Computed values

Q: What does RPBE ΔSCF on r²SCAN+rVV10 geometries give for a surface Ir atom (bonded to 9 Ir, and to Co of the adsorbate; level with the adsorbate-free surface's top heavy atom) beside the adsorbed product of the step CoCp(CO)2 → Co(C5H5)(CO)* + CO* on bare Ir(111) (coverage 0.98 per nm²) (remark: its lab check passed, but had no case like this; the product may have lower forms)?
A: The Ir 4f7/2 core-level binding energy relative to EF (calibrated against one experimental peak) is 60.54 eV and the Ir 4f7/2 binding energy shift relative to the substrate peak is -0.27 eV.